Simulation summary

1. C1 Ge2 Pb1 (R3m, rhombohedral), +0.8% biaxial strain in the (11-20) plane: LDA volume 19.6 Å³/atom
2. TiMoCo2 (Cmmm): LDA volume 12.2 Å³/atom